DFT results

With HSE06 hybrid DFT, we obtain for tetragonal Ir$_2$InAl in P4/mmm a density of states within about 0.2 eV of the Fermi level of 0.265 states/eV per atom, a mean Fermi velocity of 8.050 10⁵ m/s, a shear modulus (Hill average) of 99.22 GPa, a Young's modulus (Hill average) of 259.1 GPa, an elastic constant C11 of 394.2 GPa and an elastic constant C12 of 108.4 GPa.